DFT results

Task: estimate the r2SCAN meta-GGA result for the (100) surface plane of MnFe2AuN (space group P4/mmm, #123) (FeAu termination above MnFeN and, on the other side, MnFeN termination above FeAu).
Answer: mean surface energy 1.62 J/m² and mean tensile surface stress averaged over directions 2.4 N/m

Task: estimate the r2SCAN meta-GGA result for the (100) surface plane of Ru2CrGe (space group Fm-3m, #225) (CrGe termination above 2 Ru, from the bulk band edges).
Answer: electron affinity 2.97 eV